Calculated properties

1. NaTaS2 (P63/mmc): HSE06 computed energy band gap 1.04 eV
2. RbTaO3 (rubidium tantalate) (R3m, no. 160): HSE06 computed energy band gap 4.01 eV
3. AgTe2Y (P-421m, no. 113): HSE06 computed energy band gap 1.48 eV
4. B2HLi3 (Cmcm, no. 63): PBE computed energy band gap 0.00 eV
5. TiWO2(PO4)2 (P1): DD-r²SCANH with spin-orbit coupling computed energy band gap 4.90 eV
6. NaPb2IO6 (Fm-3m): HSE06 computed energy band gap 4.28 eV
7. NaSi5BO12 (P21): HSE06 computed energy band gap 7.33 eV
8. TiAs2O7 (C2/c): r2SCAN computed energy band gap 3.28 eV